Formula  Symmetry  System  Theory  Remark  Result
polar orthorhombic (Pca21) Hf0.5Zr0.5O2 with N on 3.12% of the anion sites and compensating vacancies on 1.56% of the O sites  -  (111) film at -2% biaxial strain, one quasi-random Hf16Zr16O61N2 cell, uniform polarization reversal with oxygen crossing the cation planes, through Pbcm  HSE06 on r²SCAN+rVV10 geometries  not checked against measurements  switching barrier 181.2 meV per formula unit
luzonite-type Ga0.75Al0.25As  -  Au replacing Al, ordered alloy, under the most favorable growth conditions for the defect, Δμ_Au = 0 eV and Δμ_Al = -1.17 eV relative to the elemental phases  r²SCAN with HSE06 band edges  a lower state may be missing; not checked against measurements  formation energy with Fermi level at valence band top (charge +1) 1.77 eV
amorphous In-Ga-O with In:Ga = 1:5  -  Ga atom (bonded to 4 O at 1.83 to 1.95 Å), sample 3, generated by quenching, no defect introduced  r²SCAN with semicore states  such values missed their lab check; a learned potential made the glass; the sign means little, as η is near 1  quadrupole coupling C_Q of ⁷¹Ga 28.4 MHz
HNMe2 adsorbed on GaN(10-10), with one NH2 on each top Ga and one H on each top N  -  intact molecule, surface coverage 1.01 nm^-2  r²SCAN+rVV10  not checked against measurements  adsorption energy (negative if bound) -0.57 eV
the reaction Ru(CH3)Cl(CO)3* + H* → RuCl(CO)3* + CH4* on Al/Ru-terminated RuAl(110)  -  -  optB88-vdW//rev-vdW-DF2  the same calculation in rev-vdW-DF2 missed its lab check; a much lower path may exist  activation barrier from the separately adsorbed reactants 1.70 eV
Sc-doped InGaZnO4 (R3m, 11.1% of Zn sites substituted, 1.4×10²¹ cm⁻³)  -  layered Ga/Zn ordering, periodically repeated neutral impurities, r2SCAN lattice of the pure host crystal, spin-orbit coupling not included  HSE06 on r²SCAN geometries  not checked against measurements  band velocity relative to the undoped band's (corrected for the array's band folding, at the Fermi surface) 1.02; spectral weight kept by the unfolded band (at the Fermi surface) 99 %; share of the band on Sc (at the Fermi surface) 0.7 %; share of the band on the replaced atom before doping (at the Fermi surface) 0.9 %
individual Si atom on an unsupported graphene layer without defects  -  -  RPBE-D3(0) on r²SCAN+rVV10 geometries  r2SCAN+rVV10 missed the one such barrier measured; bonds of the sheet break open; the atom probably desorbs more easily than it passes; assumes that the spin changes freely; partly strain, at r2SCAN+rVV10's lattice constant  barrier to pass through the sheet from where it lands 6.04 eV
zinc-blende CdS  F-43m  interstitial K  DD-RSH-CAM + a hydrogenic model with r²SCAN's band mass  a lower state may be missing; this method missed its lab check  transition level above valence band (+1/0) 2.65 eV; transition level below conduction band (+1/0) 0.03 eV
pristine C54 TiSi2(001)  -  intact adsorbed SO2, θ = 0.64 nm⁻²  r²SCAN on r²SCAN+rVV10 geometries  the thin slab distorts; the surface is metastable, as it has a lower form; at best metastable, as a reacted form is lower  work function with the adsorbate 3.94 eV
gaseous C7F8  -  name: octafluorotoluene  G0W0@ωB97X-D3(BJ)//ωB97X-D3(BJ)  not checked against measurements  binding energy of occupied level 20 (counted from the highest, with levels of like energy grouped) 25.4 eV; binding energy of occupied level 21 (counted from the highest, with levels of like energy grouped) 26.1 eV; binding energy of occupied level 22 (counted from the highest, with levels of like energy grouped) 28.6 eV; binding energy of occupied level 23 (counted from the highest, with levels of like energy grouped) 38.8 eV; binding energy of occupied level 24 (counted from the highest, with levels of like energy grouped) 39.5 eV
HfSi(210) surface reaction SiClI2* → SiI2* + Cl* (Si-terminated slab, cell edges b < c < a)  -  -  RPBE//rev-vdW-DF2  only an estimate, as no saddle converged  activation barrier from the adsorbed reactant 0.19 eV
clean (001) face of HfO2 in the monoclinic phase  -  surface Hf atom (bonded to 5 O, and to N of the adsorbate; 0.6 Å below the adsorbate-free surface's top heavy atom; one of 2 alike) beside intact adsorbed Hf(NMe2)4, θ = 0.95 nm⁻²  HSE06 ΔSCF on r²SCAN+rVV10 geometries  its lab check passed, but had no case like this; the surface is metastable, as it has a lower form; partly dissociated, with a bond stretched by over 18%; includes a rearrangement of the slab; its calibration, in a metal, may not carry over; less sure for a transition metal in a compound  core-level Hf 4f7/2 binding energy (from the vacuum level of the adsorbate-free surface, calibrated to one measured line) 21.75 eV
single Mn atom adsorbed at an A-type, square-microfaceted step of Au(111)  -  -  GGA-PBEsol  -  energy at the step's foot relative to the terrace -0.892 eV
Ruddlesden-Popper Sr5Ti4O13 with 1 Hf for Ti in 2 formula units  -  stress-free, space group C2, the ideal Ruddlesden-Popper cell's axes a ≤ b  r²SCAN+rVV10  not checked against measurements; functionals disagree on whether it's polar; includes local shifts around the defects  mean polar displacement of Ti along a 0.000 Å; mean polar displacement of Ti along b 0.000 Å; mean polar displacement of Ti along c 0.002 Å; ionic polarization from formal charges 0.7 μC/cm²
reaction Zn(iPr-amd)(C2H5)* → Zn(iPr-amd)* + C2H5* on Cu(111)  -  iPr-amd: N,N'-diisopropylacetamidinate  RPBE//rev-vdW-DF2  this method puts whole depositions too far uphill  reaction energy (each species adsorbed separately) -0.69 eV
slab of Si(110) whose top-layer atoms are each capped with one H  -  etch step (*Si)(*SiH)2Si• + CHF3(g) → (*Si)(*SiH)2SiF + CHF2(g) (the dangling bond taking F from CHF3), computational cell spanning 1.25 nm² in the surface plane  transition-state theory on HSE06-D3(BJ)//r²SCAN+rVV10  this method missed its lab check on barriers; semilocal DFT tends to lower or remove radicals' barriers  log10 of the rate of crossing the barrier in s⁻¹ (from the gas at 1 Torr, per free site, 25 °C) -18.5; log10 of the rate of crossing the barrier in s⁻¹ (from the gas at 1 Torr, per free site, 250 °C) -9.2; log10 of the rate of crossing the barrier in s⁻¹ (from the gas at 1 Torr, per free site, 600 °C) -4.0; log10 of the rate constant of crossing the barrier in s⁻¹ (from the adsorbed state, 25 °C) -10.4; log10 of the rate constant of crossing the barrier in s⁻¹ (from the adsorbed state, 250 °C) -0.3
GaAs  -  Te-vacancy pair (Te_{As}–V_{As}), charge +2, atom: Te with 4 Ga at 2.66 to 2.94 Å, part of the defect  r²SCAN ΔSCF  such values missed their lab check, which had only other elements; one k-point can split like atoms by about 0.3 eV  core-level Te 3d binding-energy shift (relative to Te on As's site at charge +1) 0.03 eV; initial-state part of the Te 3d shift (relative to Te on As's site at charge +1) 0.11 eV; final-state (screening) part of the Te 3d shift (relative to Te on As's site at charge +1) -0.08 eV
monoclinic ZrO2  P21/c  Sc on Zr's site next to a vacancy of O, charge 0, spin 1/2, on the O site with 3 Zr at a mean 2.09 Å, about C1 symmetry, nucleus: Sc with 6 O at 2.06 to 2.22 Å, part of the defect, 4.16 Å from the atom with the most spin  PBEsol on HSE06 geometries  transition-metal guests' couplings missed their lab check  isotropic ⁴⁵Sc hyperfine coupling a 39.7 MHz; axial ⁴⁵Sc hyperfine coupling b (A∥ = a + 2b) 7.31 MHz
amorphous MgSiO3  -  reaction Mg-O + NH3 → Mg-NH2 + H-O of one molecule with one Mg-O bond, at one 1.97 Å bond picked for a low transition state, with the attacked Mg bonded to 4 O, and the leaving O to 1 Si and 2 Mg at angles of 91° and 141° to the bond, in the product  r²SCAN+rVV10  a learned potential made the glass; other bonds change too; the attacked bond doesn't fully break  distance from the attacked Mg to the leaving O 2.08 Å; distance from the attacked Mg to the molecule's N 1.99 Å; distance from the molecule's N to the transferred H 4.03 Å; distance from the leaving O to the transferred H 0.97 Å
amorphous 5:1:6 indium-gallium-zinc oxide  -  Zn atom (bonded to 4 O; 2.89 Å from the defect) at an O vacancy with one H 2.5 Å away (charge -1; as H on metal; the missing O was bonded to 3 In; the metals nearest to the vacant site are In at 1.9 Å, In at 2.2 Å, In at 2.4 Å, In at 2.5 Å and Ga at 3.6 Å)  LAK on r²SCAN geometries  such values missed their lab check; a learned potential made the glass; it may ionize in a larger cell; metals trap two of the electrons, and in HSE06 such forms are almost never as stable as charge +1; includes a lasting rearrangement of the glass  quadrupole coupling C_Q of ⁶⁷Zn -10.4 MHz
amorphous 3:1:1 indium-gallium-zinc oxide  -  Zn atom (bonded to 3 O; 3.97 Å from the defect) at an O vacancy holding one H (charge +1; as H on metal; the missing O was bonded to 2 In and 2 Zn; nearest metals Zn at 1.9 Å, Zn at 1.9 Å, In at 2.1 Å, In at 2.5 Å and Zn at 3.7 Å)  LAK on r²SCAN geometries  such values missed their lab check; a learned potential made the glass  quadrupole coupling C_Q of ⁶⁷Zn 52.8 MHz
ZrC  #225  vacancy-mediated Pt diffusion, at a C lattice site with a paired C vacancy, rich limits bounded by the pure elements or by spontaneously forming vacancies, no competing compounds included  PBEsol on r²SCAN geometries  the same calculation in r2SCAN missed its lab check; diffusion in real samples may be far faster  activation energy of diffusion with equilibrium vacancies (Zr-rich) 3.07 eV; activation energy of diffusion with equilibrium vacancies (C-rich) 4.04 eV
reaction Rh(acac)(cod)* → Rh(cod)* + acac* on Rh(211) precovered with 5.6 Al per nm²  -  1.78 nm² cell, acac: acetylacetonate, cod: 1,5-cyclooctadiene  r²SCAN+rVV10//rev-vdW-DF2  the same calculation in rev-vdW-DF2 missed its lab check on clean surfaces' barriers; the clean surface was searched harder than the layer; no saddle was found on the path; the slab's lower magnetic state isn't used; the top lies below the separated reactants or products  energy of the proposed path's top less that on the clean surface, both relative to the gas 0.20 eV
reaction SiHCl3* → SiCl3* + H* on Si-terminated NiSi2(111) precovered with 1.7 PF3 per nm²  -  1.15 nm² of surface per periodic cell  RPBE//rev-vdW-DF2  the reactant is unbound in this method, so this means little  activation barrier from the adsorbed reactant 0.58 eV